rhombohedral Mg2SiGeSe6 in R3 by rMS-RPBEl (remark: doubtful: the cell isn't fully relaxed) => formation enthalpy -0.5 eV atom⁻¹